{"compound": "(001)-oriented polar orthorhombic Hf0.5Zr0.5O2 (space group Pca2_1) between short-circuited oxygen-terminated RuO2(100) electrodes", "system": "8 cation planes thick, ordered alloy, rutile RuO2 strained to fit the film, abrupt single-domain model, polarization counted from cubic fluorite, with 1/2 O added and 1/2 H added for each outermost cation at its top interface, polarized toward the top interface", "method": "r2SCAN+rVV10", "remark": "not checked against measurements; an energy is sensitive to spin; the reference film became distorted at an interface; includes any change in the interface's reconstruction", "interface hydroxylation energy vs. O2 and H2 at 0 K, without corrections [eV per OH added]": -2.14}
{"compound": "H out-diffusion at the Ru(10-11) surface", "system": "the most weakly bound atom of an adsorbed layer of 10.6 H atoms/nm² (7 per cell), with the others left on the surface, from its most stable site up to 2.15 Å deep to that on the surface, no tunneling", "method": "rev-vdW-DF2 + harmonic transition-state theory", "remark": "not checked against measurements; the saddle leads to a state with another adatom moved", "log₁₀ k (T = 200 °C, k in s⁻¹)": 10.0, "log₁₀ k (T = 300 °C, k in s⁻¹)": 10.6, "log₁₀ k (T = 400 °C, k in s⁻¹)": 10.9}